Calculated properties

compound & system & theory & remark & result \\
\hline
underdense amorphous InGaZnO4 of density 5.24 g/cm³ & O atom (neighbours Ga at 1.88 Å (which has 4 O), Zn at 2.01 Å (4 O), Zn at 2.02 Å (4 O), Zn at 2.14 Å (4 O)), defect-free, quenched sample 8, 1 eV broadening, energy scale calibrated to ZnO's measured peak & LAK with a full core hole on r2SCAN geometries & such values missed their lab check; a learned potential made the glass & oxygen K-edge XAS onset (0.25 Mb cross-section threshold) 532.46 eV; centroid energy of the O K-edge absorption spectrum between 528 and 548 eV 538.37 eV; location of the 1st of 2 maxima in the O K-edge absorption cross-section 535.8 eV; O K-edge NEXAFS peak energy (2nd peak out of 2) 545.1 eV \\
cubic BN (F-43m) with Sn on 3.12% of the B sites (2.7×10²¹ cm⁻³) & periodic array of neutral dopants, at the undoped r2SCAN lattice, no spin-orbit coupling & DFT-r2SCAN & not checked against measurements & Fermi level referenced to the CBM in the charged, jellium-compensated undoped cell with as many conduction electrons 0.743 eV \\